Computed values

Within DFT-r2SCAN, Ni4Zn3Al6Si (P63/mmc) is found to have an E$_{form}$ of -0.37 eV per atom.
Within r2SCAN+rVV10 with HSE06 band edges, I$\bar{4}$ Cu$_2$ZnGeTe$_4$(001) grown on Imma Zn$_2$SnO$_4$(001) [spinel (100)] is found to have a VBO (Cu$_2$ZnGeTe$_4$ relative to Zn$_2$SnO$_4$) of 2.57 eV and a CBO (Cu$_2$ZnGeTe$_4$ relative to Zn$_2$SnO$_4$) of 0.141 eV.
YTaN$_2$ (P6$_3$/mmc) was studied in r2SCAN+rVV10 (remark: the crystal is unstable), where its exothermicity of the reaction with Mg(s) equals 0.90 eV per Mg atom.
Within r2SCAN+rVV10 with HSE06 band edges, Fm$\bar{3}$m MgO(100) contacted by Pnma Ir$_2$Si(010) (remark: this method failed a lab check: a barrier's change between two metals on one substrate) is found to have a Schottky barrier to the conduction band of 3.68 eV and a Schottky barrier to the valence band of 3.01 eV.
Within DFT-r2SCAN, Sr$_2$BeSi$_2$O$_7$ (P$\bar{4}$2$_1$m) is found to have a misfit strain for the best symmetry-preserving match to Si(001) of 1.6 %, a smallest commensurate supercell area on Si(001) with at most 2% strain of 59 Å², a misfit strain for the best simple symmetry-preserving match to Si(001) of 1.6 % and an epitaxial strain on Si(001) (best simple match) of 1.6 %.
Ru$_3$ZnGaAl (P4mm) was studied in DFT-r2SCAN, where its largest site-resolved magnetic moment equals 0.58 Bohr magnetons, its magnetization equals 0.00 T, its magnitude of the spin polarisation of the Fermi-level density of states equals 0.00 % and its E(lowest non-FM order) − E(FM) equals -5 meV per magnetic atom.
Within r2SCAN+rVV10, the Pbca HfO$_2$(001)/Pnna GeAsSe(001) interface is found to have a work of separation W$_{sep}$ of 0.383 J/m², a d$_{min}$ (film–substrate) of 2.71 Å and a potential step due to the interface dipole of 1.28 eV.
Within r2SCAN+rVV10, the P4/nmm BiOBr(001)/P$\bar{4}$2$_1$m BaTe$_3$(001) interface is found to have a work of separation W$_{sep}$ of 0.186 J/m², a d$_{min}$ (film–substrate) of 3.74 Å and a potential step due to the interface dipole of 0.243 eV.
monolayer MoSe2 on Pt(111) was studied in r2SCAN+rVV10, where its rigid work of separation equals 1.05 J/m², its interfacial separation d$_{int}$ equals 2.55 Å, its work function Φ of the contact equals 5.86 eV and its shift of the vacuum level caused by the 2D overlayer equals -1.04 eV.
Pm-3m ScF3(100) on Fm-3m LiF(100) was studied in r2SCAN+rVV10 with HSE06 band edges, where its VBO (ScF$_3$ relative to LiF) equals -2.83 eV and its CBO (ScF$_3$ relative to LiF) equals -5.88 eV.
Within r2SCAN+rVV10, the P6$_3$mc ZnO(11$\bar{2}$0)/F$\bar{4}$3m AlP(110) interface is found to have a work of separation W$_{sep}$ of 1.56 J/m², a d$_{min}$ (film–substrate) of 1.76 Å and a potential step due to the interface dipole of -0.584 eV.
the Fm$\bar{3}$m CaO(100)/P$\bar{3}$m1 La$_2$O$_2$S(0001) interface was studied in r2SCAN+rVV10, where its work of separation W$_{sep}$ equals 1.01 J/m², its d$_{min}$ (film–substrate) equals 2.34 Å and its potential step due to the interface dipole equals -0.791 eV.